First-principles data

HgGeS (Pmmn, no. 59), hole transport by r2SCAN + spin-orbit coupling (remark: The undoped crystal's own electrons and holes change the coefficient by 10 μV/K or more up to 10²⁰ per cm³ at 300 K, up to 10²⁰ at 600 K and up to 10²⁰ at 900 K, and the second set's often at heavier doping and lower temperature too. Those values, of which some even have their sign reversed, hang on the overlap, and on giving electrons and holes the same relaxation time. r2SCAN can close a real gap. HSE06 gives these bands no gap) => thermoelectric power (TEP) at 900 K with doping of 1e+18 per cubic centimetre -23 uV/K, thermoelectric power (TEP) at 900 K with doping of 1e+19 per cubic centimetre -21 uV/K, thermoelectric power (TEP) at 900 K with doping of 1e+20 per cubic centimetre -3 uV/K, thermoelectric power (TEP) at 900 K with doping of 1e+21 per cubic centimetre 52 uV/K